We ran r²SCAN+rVV10 on wurtzite AlN doped with 16.7% Gd on the cation sites ((0001)-oriented film at -2% biaxial strain, single Al₄₀Gd₈N₄₈ special quasirandom structure, lowest unconstrained polarization-switching path found for 48 formula units) (remark: 4f levels left out) and found that its volume per cation site (at the transition state) is 22.87 Å³, its c/a ratio (at the transition state) is 1.669 and its computed band gap (at the transition state) is 3.12 eV. We ran r²SCAN+rVV10 on (Ca, Ti)-codoped w-GaN with Ca on 8.33% and Ti on 8.33% of cation sites (fully relaxed Ga₄₀Ca₄Ti₄N₄₈ supercell, one special quasi-random structure) and found that its volume per cation site is 23.63 Å³, its c/a ratio is 1.607 and its mean internal parameter u is 0.3804. We ran r²SCAN+rVV10 on Ge-alloyed polar Pca2₁ Hf₀.₅Zr₀.₅O₂ with Ge on 6.25% of cation sites (0 GPa, one Hf₁₅Zr₁₅Ge₂O₆₄ quasirandom supercell, spatially uniform +P to −P switching, tetragonal pathway) and found that its volume per cation site (at the transition state) is 33.62 Å³ and its computed band gap (at the transition state) is 4.55 eV. When antipolar orthorhombic (Pbca) HfO2 with Cd on 9.38% of the cation sites and compensating vacancies on 4.69% of the O sites (stress-free, one quasi-random Hf29Cd3O61 cell) is calculated with r²SCAN+rVV10, the volume per cation site is 33.16 Å³. We ran r²SCAN+rVV10 on Ti-alloyed polar Pca2₁ ZrO₂ with Ti on 18.8% of cation sites (zero external stress, one special quasi-random Zr₂₆Ti₆O₆₄ cell, domain-wall-free switching with interchange of the spacer and polar layers) (remark: another path to the same state is lower) and found that its volume per cation site (at the transition state) is 35.10 Å³ and its computed band gap (at the transition state) is 3.67 eV. We ran r²SCAN+rVV10 on Si-doped tetragonal ZrO₂ (P42/nmc) with 6.25% of the cation sites substituted (in-plane lattice fixed to the polar phase's (111) plane at -1% biaxial strain, most stable orientation of this phase, one Zr₃₀Si₂O₆₄ special quasirandom structure) and found that its volume per cation site is 33.55 Å³ and its mean in-plane stress (positive if tensile) is 0.4 GPa. We ran r²SCAN+rVV10 on wurtzite ZnO doped with 8.33% Be on the cation sites (fully relaxed Zn₄₄Be₄O₄₈ supercell, one special quasi-random structure) and found that its volume per cation site is 22.40 Å³, its c/a ratio is 1.612 and its mean internal parameter u is 0.3795. When Sc-doped t-HfO₂ (P42/nmc) with 6.25% cation substitution, 1.56% charge-compensating and 1.56% uncompensated O vacancies per O site (fully relaxed Hf₃₀Sc₂O₆₂ supercell, one special quasi-random structure) is calculated with r²SCAN+rVV10 (remark: the tetragonal cell is distorted, and is tetragonal only on average), the volume per cation site is 33.00 Å³. When the polar o-phase of HfO₂ (Pca2₁) (lattice-matched to the polar phase's (001) plane under -3% biaxial strain, in its own preferred orientation by energy) is calculated with r²SCAN+rVV10, the volume per cation site is 32.63 Å³ and the mean in-plane stress (positive if tensile) is -5.0 GPa. We ran r²SCAN+rVV10 on polar orthorhombic (Pca21) ZrO2 with Ba on 3.12% of the cation sites and compensating vacancies on 1.56% of the O sites ((001) film at -2% biaxial strain, one quasi-random Zr31BaO63 cell, uniform polarization reversal with oxygen crossing the cation planes, through Pbcm) and found that its volume per cation site (at the transition state) is 33.10 Å³ and its computed band gap (at the transition state) is 3.89 eV. We ran r²SCAN+rVV10 on Mg+Zr co-substituted rocksalt AlN (cation-site fractions: 12.5% Mg, 12.5% Zr) (fully relaxed Al₃₆Mg₆Zr₆N₄₈ supercell, one special quasi-random structure) and found that its volume per cation site is 18.09 Å³. When w-Zn₀.₆₇Mg₀.₃₃O containing uncompensated V_O at 6.25% of the O sites (no applied stress, one quasirandom Zn₃₂Mg₁₆O₄₅ supercell, lowest-energy route found for polarity inversion of 48 f.u., path unconstrained) is calculated with r²SCAN+rVV10, the volume per cation site (at the transition state) is 23.11 Å³, the c/a ratio (at the transition state) is 1.579 and the computed band gap (at the transition state) is 2.60 eV. When Gd–Ga co-doped polar o-phase Hf₀.₅Zr₀.₅O₂ (Pca2_1) with Gd on 6.25% and Ga on 6.25% of cation sites, compensated by vacancies on 3.12% of O sites (unstressed, one Hf₁₄Zr₁₄Gd₂Ga₂O₆₂ SQS, uniform polarization inversion, SA-type oxygen displacement across the cation planes, Pbcm structure on the path) is calculated with r²SCAN+rVV10 (remark: includes an atom's hop to another site; 4f levels left out), the volume per cation site (at the transition state) is 32.77 Å³ and the computed band gap (at the transition state) is 4.07 eV. We ran r²SCAN+rVV10 on Ge-alloyed polar Pca2₁ ZrO₂ with Ge on 6.25% of cation sites ((111) layer under equibiaxial strain of 0%, one Zr₃₀Ge₂O₆₄ special quasi-random cell, domain-wall-free switching with interchange of spacer and polar sublayers) and found that its volume per cation site (at the transition state) is 33.81 Å³ and its computed band gap (at the transition state) is 4.56 eV. We ran r²SCAN+rVV10 on Al–Ti co-doped polar o-phase HfO₂ (Pca2_1) with Al on 12.5% and Ti on 6.25% of cation sites, compensated by vacancies on 3.12% of O sites (0 GPa, one Hf₂₆Al₄Ti₂O₆₂ quasirandom supercell, spatially uniform +P to −P switching, tetragonal pathway) (remark: the polar phase is strongly distorted; includes an atom's hop to another site; the tetragonal structure is distorted) and found that its volume per cation site (at the transition state) is 32.06 Å³ and its computed band gap (at the transition state) is 3.29 eV. We ran r²SCAN+rVV10 on monoclinic Hf₀.₅Zr₀.₅O₂ (P21/c) alloyed with Ge at 6.25% of the metal sites (in-plane lattice fixed to the polar phase's (111) plane at -2% biaxial strain, most stable orientation of this phase, one Hf₁₅Zr₁₅Ge₂O₆₄ special quasirandom structure) (remark: the monoclinic phase is strongly distorted) and found that its volume per cation site is 34.28 Å³ and its mean in-plane stress (positive if tensile) is -2.1 GPa. We ran r²SCAN+rVV10 on wurtzite AlN with B on 16.7% of the cation sites ((0001) film at -1% biaxial strain, one quasi-random Al40B8N48 cell, uniform polarization reversal through the layered hexagonal structure) and found that its volume per cation site (at the transition state) is 18.96 Å³, its c/a ratio (at the transition state) is 1.641 and its computed band gap (at the transition state) is 3.77 eV. We ran r²SCAN+rVV10 on wurtzite Al0.75Sc0.25N with Ga on 8.33% of the cation sites ((0001) film at -1% biaxial strain, one quasi-random Al32Sc12Ga4N48 cell) and found that its volume per cation site is 22.38 Å³, its c/a ratio is 1.590, its mean internal parameter u is 0.3852 and its mean in-plane stress (positive if tensile) is -3.6 GPa. When Y–Ga co-doped polar o-phase ZrO₂ (Pca2_1) with Y on 3.12% and Ga on 3.12% of cation sites, compensated by vacancies on 1.56% of O sites (no applied stress, one quasirandom Zr₃₀YGaO₆₃ supercell, lowest-energy route found for polarity inversion of 32 f.u., path unconstrained) is calculated with r²SCAN+rVV10, the volume per cation site (at the transition state) is 33.98 Å³ and the computed band gap (at the transition state) is 4.20 eV. When undoped tetragonal ZrO₂ (P42/nmc) with charge-uncompensated vacancies on 1.56% of O sites (epitaxially constrained to the polar phase's +2% biaxially strained (111) plane, in its own most stable orientation, Zr₃₂O₆₃ cell) is calculated with r²SCAN+rVV10, the volume per cation site is 34.21 Å³ and the mean in-plane stress (positive if tensile) is 4.3 GPa. When Pca2₁ HfO₂ with 6.25% Al on cation sites, compensated by vacancies on 1.56% of O sites (in-plane lattice fixed to the polar phase's (001) plane at +1% biaxial strain, most stable orientation of this phase, one Hf₃₀Al₂O₆₃ special quasirandom structure) is calculated with r²SCAN+rVV10, the volume per cation site is 33.13 Å³ and the mean in-plane stress (positive if tensile) is 2.3 GPa. When wurtzite AlN doped with 8.33% Ga on the cation sites (no applied stress, one quasirandom Al₄₄Ga₄N₄₈ supercell, lowest-energy route found for polarity inversion of 48 f.u., path unconstrained) is calculated with r²SCAN+rVV10, the volume per cation site (at the transition state) is 21.33 Å³, the c/a ratio (at the transition state) is 1.623 and the computed band gap (at the transition state) is 4.14 eV. When polar orthorhombic HfO₂ (space group Pca2_1) with 12.5% of the cations replaced by Y and 12.5% by Nb (fully relaxed Hf₂₄Y₄Nb₄O₆₄ supercell, one special quasi-random structure) is calculated with r²SCAN+rVV10, the volume per cation site is 33.55 Å³ and the mean polar displacement of the anions from their fluorite sites is 0.285 Å. When Ga–Sc co-doped polar o-phase Hf₀.₅Zr₀.₅O₂ (Pca2_1) with Ga on 6.25% and Sc on 6.25% of cation sites, compensated by vacancies on 3.12% of O sites (no applied stress, one quasirandom Hf₁₄Zr₁₄Ga₂Sc₂O₆₂ supercell, lowest-energy route found for polarity inversion of 32 f.u., path unconstrained) is calculated with r²SCAN+rVV10 (remark: a more distorted form of the stress-free polar phase is lower), the volume per cation site (at the transition state) is 33.23 Å³ and the computed band gap (at the transition state) is 3.86 eV. We ran r²SCAN+rVV10 on polar orthorhombic ZrO₂ (space group Pca2_1) with 6.25% of the cations replaced by Gd and 6.25% by Ta (0 GPa, one Zr₂₈Gd₂Ta₂O₆₄ quasirandom supercell, spatially uniform +P to −P switching, tetragonal pathway) (remark: 4f levels left out) and found that its volume per cation site (at the transition state) is 34.27 Å³ and its computed band gap (at the transition state) is 4.30 eV. When wurtzite AlN doped with 8.33% Er on the cation sites (fully relaxed Al₄₄Er₄N₄₈ supercell, one special quasi-random structure) is calculated with r²SCAN+rVV10, the volume per cation site is 21.73 Å³, the c/a ratio is 1.587 and the mean internal parameter u is 0.3843. When antipolar orthorhombic Pbca Hf₀.₅Zr₀.₅O₂ with cation fractions of 6.25% calcium and 12.5% niobium (fully relaxed Hf₁₃Zr₁₃Nb₄Ca₂O₆₄ supercell, one special quasi-random structure) is calculated with r²SCAN+rVV10, the volume per cation site is 33.26 Å³. We ran r²SCAN+rVV10 on non-polar orthorhombic (Pbcn) HfO2 with Al on 12.5% of the cation sites and compensating vacancies on 3.12% of the O sites, with the dopants filling adjacent cation planes in turn, normal to the polar phase's b axis (variable-cell relaxation to zero stress, Hf₂₈Al₄O₆₂ supercell) and found that its volume per cation site is 35.15 Å³. When (In, Nb)-codoped t-HfO₂ (P42/nmc) with dopants on 6.25% and 6.25% of cation sites, respectively (fully relaxed Hf₂₈In₂Nb₂O₆₄ supercell, one special quasi-random structure) is calculated with r²SCAN+rVV10 (remark: the tetragonal cell is distorted, and is tetragonal only on average), the volume per cation site is 33.30 Å³. We ran r²SCAN+rVV10 on P42/nmc Hf₀.₅Zr₀.₅O₂ containing 12.5 cation% Al, 6.25 cation% Si and compensating vacancies on 3.12% of O sites (fully relaxed Hf₁₃Zr₁₃Al₄Si₂O₆₂ supercell, one special quasi-random structure) (remark: the tetragonal cell is distorted, and is tetragonal only on average) and found that its volume per cation site is 32.74 Å³. We ran r²SCAN+rVV10 on polar orthorhombic (Pca21) HfO2 with Mg on 3.12% of the cation sites and compensating vacancies on 1.56% of the O sites ((111) film at +3% biaxial strain, one quasi-random Hf31MgO63 cell, uniform polarization reversal with the polar and spacer layers swapping roles) (remark: another path to the same state is lower) and found that its volume per cation site (at the transition state) is 35.41 Å³ and its computed band gap (at the transition state) is 4.40 eV. When wurtzite-type Al₀.₆₇Sc₀.₃₃N doped with magnesium on 2.08% of the cation sites and oxygen on 2.08% of the anion sites (no applied stress, one quasirandom Al₃₁Sc₁₆MgN₄₇O supercell, lowest-energy route found for polarity inversion of 48 f.u., path unconstrained) is calculated with r²SCAN+rVV10, the volume per cation site (at the transition state) is 23.37 Å³, the c/a ratio (at the transition state) is 1.526 and the computed band gap (at the transition state) is 3.29 eV.